Task: estimate the HSE06 on r2SCAN geometries result for a Ga atom (bonded to 4 O at 1.81 to 1.89 Å) in amorphous InGaZnO4 of low density (5.53 g/cm³) (defect-free, quenched sample 7) (remark: such values missed their lab check; a learned potential made the glass).
Answer: ⁷¹Ga QCC (C_Q) -14.4 MHz

Task: estimate the ωB97M-V//ωB97X-D3(BJ) result for gaseous V(OH)2⁻ (anion of: dihydroxovanadium) (remark: a ground state's spin is unsure; spin-contaminated).
Answer: spin degeneracy of the electronic ground state 3

Task: estimate the transition-state theory on rev-vdW-DF2//r2SCAN+rVV10 result for the reaction BuSH → SBu* + H* (by S-H scission; BuSH = butanethiol) on amino-functionalized HfO2(001) (monoclinic phase, μ-NH2 coverage 3.8/nm², μ-OH coverage 3.8/nm²) (lateral cell area 1.06 nm², under 10 Pa of gas) (remark: this method missed its lab check on sticking probabilities; the slab has a lower form; with estimated vibrations).
Answer: log10(k/s⁻¹) from the adsorbed state at 250 °C 10.3

Task: estimate the LAK ΔSCF on r2SCAN geometries result for a Mo atom (bonded to 11 Mo at 2.52 to 3.18 Å; bonded to the added Mo; in the electrode's outer plane) at Mo on Al's site (1.9 Å into the amorphous Al2O3 from the electrode's outer plane) in a stack of amorphous Al2O3 sandwiched between Mo(110) electrodes with 6.2 additional O atoms/nm² (remark: atoms' shifts narrowly missed their lab check; one small model of the interface; the stack has a lower, rebuilt form; includes a wider rearrangement of the stack).
Answer: Mo 3d CLS vs. the same atom with the defect absent -0.32 eV

Q: What does RPBE give for migration of the Zr_{Pt}–V_{Pt} pair in Pt (path: the lowest for long-range travel) (remark: a rival form or path lies close; the same calculation in PBEsol missed its lab check)?
A: The migration volume (positive if pressure raises the barrier) is 2.2 Å³, the strain derivative of the migration barrier for biaxial strain in the (111) plane (tensile positive), minimum over orientations is -44 meV/%, the dE_m/dε for in-plane biaxial strain, (111) plane (ε > 0 in tension, max. over orientations) is -3 meV/%, the min. dE_m/dε over orientations (uniaxial stress ∥ [100], tensile ε > 0) is -82 meV/% and the maximum strain derivative of the migration barrier over orientations, uniaxial stress along [100] (tensile strain positive) is 33 meV/%.

Q: What does PBE0-D3(BJ)//ωB97X-D3(BJ) give for the gas-phase dissociation PH(NMe2) → PH + NMe2 (remark: not checked against measurements)?
A: The BDE(0 K) is 2.88 eV.

Task: estimate the CCSD(T)//ωB97X-D3(BJ) result for the gas-phase dissociative electron attachment e⁻ + AlEt2Cl → AlEtCl + C2H5⁻ (remark: not checked against measurements).
Answer: thermodynamic threshold (T = 0 K) 3.51 eV

Task: estimate the scalar-relativistic LDA result for an isolated neutral Y–Ta atom pair (lowest electronic state found, relative to the separated-atom limit) (remark: not checked against measurements; lacks spin-orbit coupling, which matters here).
Answer: pair interaction energy at an interatomic distance of 1.1 Å 135.2 eV, pair interaction energy at an interatomic distance of 1.2 Å 85.05 eV, pair interaction energy at an interatomic distance of 1.3 Å 53.45 eV, pair interaction energy at an interatomic distance of 1.4 Å 32.44 eV, pair interaction energy at an interatomic distance of 1.5 Å 18.76 eV and pair interaction energy at an interatomic distance of 1.6 Å 9.973 eV

Task: estimate the DFT (r2SCAN) result for (In, Nb)-codoped t-HfO2 (P42/nmc) with dopants on 3.12% and 3.12% of cation sites, respectively (relaxed lattice parameters and positions (zero stress), one Hf30InNbO64 SQS, no configurational averaging) (remark: the same calculation in r2SCAN+rVV10 missed its lab check).
Answer: energy referenced to the polar Pca21 structure 73.4 meV per formula unit

Task: estimate the DFT (PBEsol) result for wurtzite Al0.67Sc0.33N with B on 8.33% of the cation sites ((0001) film at -1% biaxial strain, one quasi-random Al28Sc16B4N48 cell, single domain) (remark: the same calculation in r2SCAN+rVV10 missed its lab check).
Answer: piezoelectric charge constant d33,f of a clamped film, perpendicular to the film plane 10.29 pm/V

Task: estimate the HSE06 on r2SCAN geometries result for an O atom (neighbours Ga at 1.84 Å (which has 4 O), Zn at 1.96 Å (4 O), In at 2.04 Å (4 O); 2.72 Å from the defect) at an O vacancy (charge +2; the missing O was bonded to 2 In and 1 Zn; nearest metals In at 2.3 Å, In at 2.6 Å, Zn at 2.8 Å, Ga at 2.9 Å and Ga at 3.4 Å) in a-InGaZnO (In:Ga:Zn = 3:2:1) (remark: such values missed their lab check; a learned potential made the glass).
Answer: ¹⁷O quadrupole coupling C_Q (eQV_zz/h) 4.43 MHz and η_Q 0.62

Q: What does CCSD(T)//ωB97X-D3(BJ) give for dissociative electron attachment to gas-phase SiCl2(OH)2 yielding Cl⁻ and SiCl(OH)2 (remark: not checked against measurements)?
A: The thermodynamic threshold (T = 0 K) is 1.41 eV.